{"formula": "Ca3Zn6As3BiP2", "sg": "P31m, #157", "case": "-0.8% uniaxial strain parallel to [11-20]", "xc": "HSEsol", "theoretical bandgap [eV]": 1.07}
{"formula": "Zr2Nb3N5", "sg": "R-3m, #166", "case": "P = 20 GPa", "xc": "DFT-r2SCAN", "theoretical bandgap [eV]": 0.00}
{"formula": "ZrRuN2", "sg": "R-3m, #166", "case": "[0001]–[1-100] shear strain: +2.4%", "xc": "BLYP", "theoretical bandgap [eV]": 0.24}
{"formula": "zinc silicon nitride (ZnSiN2)", "sg": "P3m1, #156", "case": "P = 4.5 GPa", "xc": "GW (G0W0@PBE)", "theoretical bandgap [eV]": 1.92}